Computed values

Ba2AlTaO6 (Fm-3m) was studied in DFT (PBEsol) (remark: without LO-TO splitting), where its highest-frequency Γ mode without LO–TO splitting equals 780 cm⁻¹. cubic C (Fd3̄m) was studied in GW (G₀W₀@PBE), where its calculated band-gap energy equals 5.58 eV. When it is measured, the band gap is 5.47 eV (diamond II). CaZrC4 (P-1) (P-1 order with 50% unlike pairs) was studied in DFT-LDA (remark: doubtful: it includes the strain energy of another functional's geometry), where its energy per atom referenced to the C2/m atomic arrangement equals 0.040 meV per atom. L10 PtFe (P4/mmm) (-4.5% biaxial strain in the (110) plane) was studied in DFT (PBEsol) (remark: not the ground state), where its strain perpendicular to the (110) plane equals 5.181 %.